According to PET-OMat-S (machine-learned potential), As1 Mg1 Ni2 P1 (Fmm2, #42) has a volume of 15 Å^3/atom.